Simulation summary

hybrid DFT (HSE06) run on SbAsTe₂Se in No. 160 finished: theoretical E_gap = 0.66 eV
hybrid DFT (HSE06) run on hollandite titanium dioxide finished: theoretical E_gap = 4.24 eV; vs measured: TiO2 (phase not stated): band gap = 3.2 eV (bulk)
hybrid DFT (HSE06) run on lanthanum manganese vanadium oxide (La₂MnVO₆) in No. 14 finished: theoretical E_gap = 2.11 eV
HSE06+D3 run on copper antimony disulfide in No. 62 finished: theoretical E_gap = 1.70 eV; vs measured: band gap = 1.5 eV